| formula | symmetry | functional | remark | ΔEf [eV/atom] |
|---|---|---|---|---|
| Hf₂SnO₆ | #162 | PBEsol | doubtful: two programs disagree under PBEsol | -2.80 |
| CsLiO₂Cl | #8 | PBEsol | - | -1.22 |